Computed values

CdBe5S4Te2 (P3m1); PBEsol; computed energy band gap 1.26 eV
tetragonal MoRu2Ni2 (#107), sheared by +1.5% between the [001] and [110] axes; r2SCAN; computed energy band gap 0.00 eV
Cs2K3NaH4F2 (C2), +1% biaxial strain in the (001) plane; LDA; computed energy band gap 2.74 eV
CsMg4Bi3 (P4/mmm); HSE03; computed energy band gap 1.06 eV
orthorhombic ScTiB4 (#71); MS0; computed energy band gap 0.00 eV
trigonal Zr2TiSe3Te3 (#156); r2SCAN+SOC; computed energy band gap 0.00 eV
tetragonal SrLa2Se2F4 (#139); PBEsol; computed energy band gap 1.30 eV
MgCu3S2Te2 (R3m); HSE06; computed energy band gap 0.00 eV
tetragonal ScZrAl (#129); HISS; computed energy band gap 0.00 eV
orthorhombic Mg2GaSi (#38), -0.75% [100] uniaxial strain; HSE06; computed energy band gap 0.00 eV
tetragonal YPtZnAl2 (#107); r2SCAN; computed energy band gap 0.00 eV
tetragonal BeIn2SiN4 (#121); sX-LDA; computed energy band gap 2.11 eV
BaLaTe2 (C2/m); r2SCAN; computed energy band gap 0.00 eV
LaLuNb2O8 (I-4); DD-RSH-CAM; computed energy band gap 6.97 eV
monoclinic ordered In0.75Ga0.25P0.5Sb0.5 (#5), +3% (100) biaxial strain; GW (G₀W₀@r2SCAN); computed energy band gap 0.47 eV
tetragonal Si4C3Ge (#121), +1.6% [001] uniaxial strain; HSE06; computed energy band gap 0.76 eV
tetragonal ZnSeO4 (#88), keeping the ZnMoO4 lattice; SCAN; computed energy band gap 2.04 eV
tetragonal ScHfTaO6 (#102); evGW0@r2SCAN; computed energy band gap 5.46 eV
rhombohedral LiCaRuGa3 (#160), +1.5% (0001) biaxial strain, out-of-plane dimension fixed; r2SCAN+SOC; computed energy band gap 0.00 eV
hexagonal MoRuP (#189), keeping the ZrRuP lattice; HSE06; computed energy band gap 0.00 eV; vs lab value: unstrained MoRuP (Co2P type, Pnma): band gap = 0 eV (a metal, no gap)
K2H2IBr3 (P3m1); HSE06; computed energy band gap 5.07 eV
CdHgTe2 (I-42d); r2SCAN+rVV10; computed energy band gap 0.28 eV
Ga4NAs2Sb (I-42m); r2SCAN; computed energy band gap 0.59 eV
monoclinic ordered MgS0.6Se0.4 (#8), +2.4% (001) biaxial strain; HSE06; computed energy band gap 3.85 eV